{"compound": "InAlP2 (P-4m2) containing 1.4×10²¹ Ge atoms/cm³ in place of 12.5% of the Al atoms", "system": "chemically ordered alloy, periodic neutral impurities, r2SCAN lattice of the undoped host, spin-orbit coupling neglected", "method": "r2SCAN", "remark": "not checked against measurements", "conduction-band velocity normalised to the undoped value, after correction for supercell folding, at the energy to which one electron per dopant would fill the band": 0.96, "spectral weight of the unfolded conduction band at the level corresponding to one electron per dopant [%]": 94, "proportion of conduction-band wavefunction weight on Ge sites at EF assuming one electron per dopant [%]": 9.3, "host CB weight on the substitution site before doping (at EF for one electron per dopant) [%]": 2.5}
{"compound": "bilayer of HfSSe (S-Hf-Se from the bottom) on ZrS2 in AbC CaB stacking", "system": "sites labeled bottom to top, uppercase for anions and lowercase for cations, strained to the same lattice parameter", "method": "optB86b-vdW", "remark": "not checked against measurements", "electrostatic potential difference (vacuum above minus vacuum below) [mV]": 33.7}
{"compound": "hexagonal NbB2", "space_group": "P6/mmm, hexagonal", "system": "Mo diffusing by the vacancy mechanism, on the Nb sublattice, in a pair with one Nb vacancy", "method": "r2SCAN", "remark": "not checked against measurements; the ideal crystal is unstable in this method; activation energies built on it missed their lab check", "activation energy for migration within the (001) plane [eV]": 5.55, "upper bound on the migration barrier for three-dimensional diffusion [eV]": 8.23, "highest saddle-point energy for solute jumps, relative to the most stable solute–vacancy pair [eV]": 4.94}
{"compound": "tetragonal HfSiO4", "space_group": "I4_1/amd, tetragonal", "system": "pair made of a vacant O site and a La-on-Hf substitution, charge -2, spin 1/2, about Cs symmetry, nucleus: Hf with 7 O at 2.10 to 2.28 Å, with the most spin", "method": "HSE06", "remark": "hardly checked against measurements for such a metal; the orbital term is left out, and may be large; the isotropic part lacks core polarization", "¹⁷⁷Hf isotropic hyperfine parameter a_iso [MHz]": 167, "¹⁷⁷Hf anisotropic hyperfine parameter b (A∥ = a + 2b) [MHz]": 13.8}